## Ba4Ra2As3I3 [#2]
r²SCAN+SOC results
computed band-gap energy: 1.48 eV